DFT results

(010) monoclinic MgY2F8 surface [C2/m, monoclinic], film 10.5 angstroms in thickness | mBEEF | ionization energy 8.98 eV
monoclinic Mo2S3Te [C2/m, monoclinic], freestanding sheet, 1-layer slab | r2SCAN+D3(BJ) (remark: doubtful) | ionization energy 5.13 eV
Ag2CdP2S6, neutral P-on-S antisite defect in a sheet, periodic cell with 33 atoms | HISS (remark: doubtful) | ionization energy 6.59 eV
(010) orthorhombic BaO3 surface [Aea2, orthorhombic], film 7.1 angstroms in thickness | optB88-vdW | ionization energy 4.70 eV
Ca2Ge3O8 [C2/m], (110) surface, 5.1 Å film | HISS | ionization energy 8.74 eV
(100) tetragonal RbClF surface [I4/mmm, tetragonal], film 7.9 angstroms in thickness | r²SCAN | ionization energy 5.32 eV
(10-10) trigonal K2Mg2Si2O7 surface [P-31m, trigonal], film 4.4 angstroms in thickness | PBEsol | ionization energy 4.21 eV
trigonal Ga2TeSe [P3m1, trigonal], freestanding sheet, thickness of 3 layers | MS2 (remark: doubtful: the run may have ended in a false, metastable or unconverged electronic or spin state) | ionization energy 4.79 eV
(010) orthorhombic MgHg2Te3 surface [Imm2, orthorhombic], film 13.8 angstroms in thickness | PBEsol+D3(BJ) | ionization energy 5.26 eV
AlGeTe3, freestanding sheet | PBEsol | ionization energy 5.24 eV
(110) cubic lithium hexafluorophosphate surface [Fm-3m, cubic], film 12.9 angstroms in thickness | PBEsol | ionization energy 9.18 eV
KNaTeBr6 [P312], (11-20) surface, 7.3 Å film | LDA | ionization energy 6.63 eV
(001) monoclinic SrSnS2 surface [P2_1/m, monoclinic], film 11.8 angstroms in thickness | vdW-DF2 | ionization energy 3.35 eV
(010) monoclinic Cd4S3Te surface [Cm, monoclinic], film 6.4 angstroms in thickness | HISS+SOC | ionization energy 6.50 eV
RbAgF2 [R-3m], (11-20) surface, 12.3 Å film | HSE06 | ionization energy 5.90 eV
monoclinic W2S2SeTe [Cm, monoclinic], freestanding sheet, thickness of 2 layers | r²SCAN (remark: doubtful) | ionization energy 5.95 eV
(11-20) trigonal CaMg5As4 surface [P-3m1, trigonal], film 4.3 angstroms in thickness | HSE06 | ionization energy 4.89 eV
(11-20) trigonal BaGeOsO6 surface [P312, trigonal], film 5.2 angstroms in thickness | vdW-DF3-opt1 | ionization energy 5.67 eV
(010) orthorhombic In2GaSb3 surface [Imm2, orthorhombic], film 13.5 angstroms in thickness | r²SCAN | ionization energy 4.63 eV
(001) monoclinic CaBi2O4 surface [C2/m, monoclinic], film 18.3 angstroms in thickness | r2SCAN+rVV10 | ionization energy 5.83 eV
(101) tetragonal Ra2TeH2 surface [I4/mmm, tetragonal], film 8.5 angstroms in thickness | TPSS | ionization energy 2.74 eV
(110) orthorhombic In2AlP3 surface [Cmc2_1, orthorhombic], film 11.9 angstroms in thickness | HSE12s | ionization energy 5.88 eV
(010) orthorhombic Cs2AgVS4 surface [Fddd, orthorhombic], film 13.9 angstroms in thickness | HISS | ionization energy 5.26 eV
(110) orthorhombic AgBi3O4Br2 surface [Amm2, orthorhombic], film 7.8 angstroms in thickness | vdW-DF3-opt1 | ionization energy 5.32 eV
(100) orthorhombic Al5As3Sb2 surface [Imm2, orthorhombic], film 8.3 angstroms in thickness | HSE06 | ionization energy 5.61 eV
(100) tetragonal Mg2AgGaS4 surface [I-42m, tetragonal], film 8.5 angstroms in thickness | HSE06 | ionization energy 6.94 eV
(010) monoclinic BaScCuSe3 surface [P2_1/m, monoclinic], film 6.0 angstroms in thickness | HSEsol | ionization energy 4.97 eV
Ge2AlTaO6, Bi substituting for Ge in a sheet, 1 in 6 | r²SCAN (remark: doubtful) | ionization energy 3.67 eV
(10-10) 4H-silicon carbide surface, film thickness: 8.0 Å, termination: H | r²SCAN | ionization energy 5.21 eV
(100) orthorhombic Ag2SnS2Se surface [Cmc2_1, orthorhombic], film 12.2 angstroms in thickness | HSE06 | ionization energy 5.95 eV
Ca2SnTe3 [Immm], (010) surface, 9.5 Å film | HSE06 | ionization energy 4.79 eV
(110) cubic Rb3RhH6 surface [Fm-3m, cubic], film 6.1 angstroms in thickness | HISS | ionization energy 4.58 eV